Simulation summary

compound	space group	functional	density of states within about 0.4 eV of the Fermi energy [states/eV per atom]
NbVW2	F-43m, #216	HSE	0.737